Simulation summary

When Ga3BO6 (Pna21) is calculated with r2SCAN, the average electron effective mass is 0.35 m0.
When AlSbO4 (Cmmm) is calculated with r2SCAN, the average electron effective mass is 0.33 m0.